First-principles data

Task: estimate the ωB97M-V/SMD//B3LYP-D4 with 12 explicit outer waters plus a DLPNO-CCSD(T) correction found without them result for the formation of [Ta(O2)(OH)3(H2O)2] and H2O from [TaO(OH)3(H2O)2] and H2O2 in aqueous solution (ligand, in any protonation state: peroxide) (remark: not checked against measurements, and ωB97M-V/SMD's mean absolute error on binding constants is 1.8 log units).
Answer: log10 of the equilibrium constant at 25 °C 2.6

Q: What does PBE0-D3(BJ)/SMD//B3LYP-D4 with 12 explicit outer waters give for the uptake of one C2H2O4 molecule by [Ti(OH)4(H2O)2](aq) to produce [Ti(C2O4)(OH)2(H2O)2](aq) with loss of 2 H2O (ligand, in any protonation state: oxalate) (remark: not checked against measurements, and ωB97M-V/SMD's mean absolute error on binding constants is 1.8 log units)?
A: The log10 of the equilibrium constant at 25 °C is 13.7.

Task: estimate the LC-ωPBE-D3(BJ)/SMD//B3LYP-D4 with no outer waters and a literature proton hydration energy result for the reaction [MoCl3(OH)(H2O)2] + Cl⁻ + H⁺ ⇌ [MoCl4(H2O)2] + H2O in aqueous solution (remark: not checked against measurements, and ωB97M-V/SMD's mean absolute error on binding constants is 8.1 log units).
Answer: log10 of the equilibrium constant at 25 °C 1.9

Task: estimate the DLPNO-CCSD(T)/CBS//B3LYP-D4 plus ωB97M-V/SMD solvation with no outer waters result for the formation of [Hf(C2H2O3)(OH)2(H2O)3] and H2O from [Hf(OH)4(H2O)2] and C2H4O3 in aqueous solution (ligand, in any protonation state: glycolate) (remark: not checked against measurements, and ωB97M-V/SMD's mean absolute error on binding constants is 8.1 log units).
Answer: log10 of the equilibrium constant at 25 °C 5.5

Q: What does ωB97M-V/C-PCM//B3LYP-D4 with no outer waters give for the aqueous equilibrium [Hf(OH)6]²⁻ + H4SiO4 ⇌ [Hf(H3SiO4)(OH)5]²⁻ + H2O (ligand, in any protonation state: silicate) (remark: not checked against measurements, and ωB97M-V/SMD's mean absolute error on binding constants is 8.1 log units)?
A: The log10 of the equilibrium constant at 25 °C is 11.4.

Task: estimate the ωB97M-V/SMD//B3LYP-D4 with no outer waters result for the formation of [RuO2F2(H2O)] and H2O from [RuO2F(OH)(H2O)] and HF in aqueous solution (remark: not checked against measurements, and ωB97M-V/SMD's mean absolute error on binding constants is 8.1 log units).
Answer: log10 of the equilibrium constant at 25 °C -0.5 and standard Gibbs energy of reaction at 25 °C 2.9 kJ/mol

Q: What does r²SCAN-D4/SMD//B3LYP-D4 with no outer waters give for the aqueous equilibrium [Zr(OH)4(H2O)2] + C2H4O3 ⇌ [Zr(C2H2O3)(OH)2(H2O)3] + H2O (ligand, in any protonation state: glycolate) (remark: not checked against measurements, and ωB97M-V/SMD's mean absolute error on binding constants is 8.1 log units)?
A: The log10 of the equilibrium constant at 25 °C is 6.1.

Q: What does PBE0-D3(BJ)/SMD//B3LYP-D4 with 12 explicit outer waters give for ligand exchange between [TeO(OH)5]⁻ and HF yielding [TeOF(OH)4]⁻ and H2O in aqueous solution (remark: not checked against measurements, and ωB97M-V/SMD's mean absolute error on binding constants is 1.8 log units)?
A: The log10 of the equilibrium constant at 25 °C is 2.0.

Task: estimate the DLPNO-CCSD(T)/CBS//B3LYP-D4 plus ωB97M-V/SMD solvation with no outer waters and a literature proton hydration energy result for the aqueous equilibrium [TiCl(OH)(H2O)4]²⁺ + Cl⁻ + H⁺ ⇌ [TiCl2(H2O)4]²⁺ + H2O (remark: not checked against measurements, and ωB97M-V/SMD's mean absolute error on binding constants is 8.1 log units).
Answer: log10 of the equilibrium constant at 25 °C -2.0

Q: What does r²SCAN-D4/SMD//B3LYP-D4 with 12 explicit outer waters give for the aqueous equilibrium [TaO(OH)3(H2O)2] + NCS⁻ + H⁺ ⇌ [Ta(NCS)(OH)4(H2O)] + H2O (ligand, in any protonation state: thiocyanate) (remark: not checked against measurements, and ωB97M-V/SMD's mean absolute error on binding constants is 1.8 log units)?
A: The log10 of the equilibrium constant at 25 °C is 6.1.

Q: What does r²SCAN-D4/SMD//B3LYP-D4 with 12 explicit outer waters give for the aqueous equilibrium [Hf(OH)6]²⁻ + Cl⁻ + H⁺ ⇌ [HfCl(OH)5]²⁻ + H2O (remark: not checked against measurements, and ωB97M-V/SMD's mean absolute error on binding constants is 1.8 log units; a structure keeps a stray imaginary mode)?
A: The log10 of the equilibrium constant at 25 °C is 3.9.

Q: What does ωB97M-V/SMD//B3LYP-D4 with 12 explicit outer waters plus a DLPNO-CCSD(T) correction found without them give for the aqueous equilibrium [MoO3(OH)]⁻ + C3H4O4 ⇌ [MoO2(C3H2O4)(OH)(H2O)]⁻ (ligand, in any protonation state: malonate) (remark: not checked against measurements, and ωB97M-V/SMD's mean absolute error on binding constants is 1.8 log units)?
A: The log10 of the equilibrium constant at 25 °C is 2.6.

Task: estimate the ωB97M-V/SMD//B3LYP-D4 with no outer waters result for the aqueous equilibrium [TiF(OH)3(H2O)2] + HF ⇌ [TiF2(OH)2(H2O)2] + H2O (remark: not checked against measurements, and ωB97M-V/SMD's mean absolute error on binding constants is 8.1 log units).
Answer: log10 of the equilibrium constant at 25 °C 10.3 and standard Gibbs energy of reaction at 25 °C -59.1 kJ/mol

Task: estimate the ωB97M-V/C-PCM//B3LYP-D4 with no outer waters result for the aqueous equilibrium [CrO3(OH)]⁻ + HF ⇌ [CrO3F]⁻ + H2O (remark: not checked against measurements, and ωB97M-V/SMD's mean absolute error on binding constants is 8.1 log units).
Answer: log10 of the equilibrium constant at 25 °C 5.9

Task: estimate the LC-ωPBE-D3(BJ)/SMD//B3LYP-D4 with no outer waters result for the aqueous equilibrium [RuO(OH)4] + H2O2 ⇌ [RuO(O2)(OH)2(H2O)] + H2O (ligand, in any protonation state: peroxide) (remark: not checked against measurements, and ωB97M-V/SMD's mean absolute error on binding constants is 8.1 log units; a ligand is largely a radical, so the oxidation state is only formal).
Answer: log10 of the equilibrium constant at 25 °C 7.2

Task: estimate the ωB97M-V/SMD//B3LYP-D4 with 12 explicit outer waters plus a DLPNO-CCSD(T) correction found without them result for the aqueous equilibrium [Sb(OH)3] + C6H6O2 ⇌ [Sb(C6H4O2)(OH)(H2O)] + H2O (ligand, in any protonation state: catecholate) (remark: not checked against measurements, and ωB97M-V/SMD's mean absolute error on binding constants is 1.8 log units).
Answer: log10 of the equilibrium constant at 25 °C 2.8

Task: estimate the ωB97M-V/SMD//B3LYP-D4 with no outer waters result for [GeF2(OH)4]2- + HF = [GeF3(OH)3]2- + H2O (aqueous) (remark: not checked against measurements, and ωB97M-V/SMD's mean absolute error on binding constants is 8.1 log units).
Answer: log10 of the equilibrium constant at 25 °C 10.6 and standard Gibbs energy of reaction at 25 °C -60.4 kJ/mol

Task: estimate the ωB97M-V/SMD//B3LYP-D4 with 12 explicit outer waters result for the formation of [RuOF4(H2O)] and H2O from [RuOF3(OH)(H2O)] and HF in aqueous solution (remark: not checked against measurements, and ωB97M-V/SMD's mean absolute error on binding constants is 1.8 log units; a closed shell was kept, though an open one is lower; spin-contaminated).
Answer: log10 of the equilibrium constant at 25 °C -10.3 and standard Gibbs energy of reaction at 25 °C 58.9 kJ/mol

Task: estimate the DLPNO-CCSD(T)/CBS//B3LYP-D4 plus ωB97M-V/SMD solvation with no outer waters result for the formation of [Hf(C2H4NO2)(OH)3(H2O)2] and H2O from [Hf(OH)4(H2O)2] and C2H5NO2 in aqueous solution (ligand, in any protonation state: acetohydroxamate) (remark: not checked against measurements, and ωB97M-V/SMD's mean absolute error on binding constants is 8.1 log units).
Answer: log10 of the equilibrium constant at 25 °C 6.4

Task: estimate the r²SCAN-D4/SMD//B3LYP-D4 with 12 explicit outer waters result for the formation of [RuF4(H2O)2] and H2O from [RuF3(OH)(H2O)2] and HF in aqueous solution (remark: not checked against measurements, and ωB97M-V/SMD's mean absolute error on binding constants is 1.8 log units).
Answer: log10 of the equilibrium constant at 25 °C -2.0

Task: estimate the ωB97M-V/SMD//B3LYP-D4 with 12 explicit outer waters plus a DLPNO-CCSD(T) correction found without them result for [SnF4(OH)2]2- + HF = [SnF5(OH)]2- + H2O (aqueous) (remark: not checked against measurements, and ωB97M-V/SMD's mean absolute error on binding constants is 1.8 log units).
Answer: log10 of the equilibrium constant at 25 °C 5.2

Task: estimate the ωB97M-V/C-PCM//B3LYP-D4 with no outer waters result for [WO3(O2)]²⁻(aq) + H2O2(aq) ⇌ [WO(O2)2(OH)2]²⁻(aq) (ligand, in any protonation state: peroxide) (remark: not checked against measurements, and ωB97M-V/SMD's mean absolute error on binding constants is 8.1 log units).
Answer: log10 of the equilibrium constant at 25 °C 5.2

Q: What does r²SCAN-D4/SMD//B3LYP-D4 with no outer waters give for the aqueous equilibrium [AsO2(OH)2]⁻ + C6H6O2 ⇌ [As(C6H4O2)(OH)4]⁻ (ligand, in any protonation state: catecholate) (remark: not checked against measurements, and ωB97M-V/SMD's mean absolute error on binding constants is 8.1 log units)?
A: The log10 of the equilibrium constant at 25 °C is 1.8.

Task: estimate the r²SCAN-D4/SMD//B3LYP-D4 with no outer waters result for the uptake of one C9H7NO molecule by [Ti(OH)4(H2O)2](aq) to produce [Ti(C9H6NO)(OH)3(H2O)](aq) with loss of 2 H2O (ligand, in any protonation state: 8-hydroxyquinolinate) (remark: not checked against measurements, and ωB97M-V/SMD's mean absolute error on binding constants is 8.1 log units).
Answer: log10 of the equilibrium constant at 25 °C 9.2